Crystal, Case, Theory, Remark, Reaction enthalpy at 298 K [eV]
reaction Ni(Me-amd)2(g) + 2 HCHO(g) → Ni(s) + 2 C2H2(g) + 4 HCN(g) + 2 CO(g) + 7 H2(g), "Me-amd: N,N'-dimethylacetamidinate", ωB97M(2) with measured sublimation enthalpies, the same calculation in ωB97M-V missed its lab check, 9.69
reaction MoCp2Cl2(g) + 10/3 O3(g) → Mo(s) + Cl2(g) + 10 CO(g) + 5 H2(g), -, ωB97M-V with measured sublimation enthalpies, this method missed its lab check, -17.48